Crystal, Case, Theory, Remark, Result
cyclo[CCHCHCHCH] adsorbate on the Si-terminated (112) facet of tetragonal MoSi2, -, rev-vdW-DF2, -, minimum bond length from adsorbed-species carbon to surface silicon 1.87 Å; minimum bond length from adsorbed-species carbon to surface molybdenum 2.56 Å; longest intra-adsorbate C-C bond length 1.49 Å; internal C-H bond length of the adsorbate 1.09 Å
"C2H2 adsorbed on a bare NiSi(010) slab, Pnma convention with the shortest lattice constant along b", "coverage 0.89 × 10¹⁴ cm⁻², molecular state", RPBE, "the thin slab distorts; the surface is metastable, as it has a lower form", "min. d(C–Si), adsorbate C to surface Si 1.90 Å"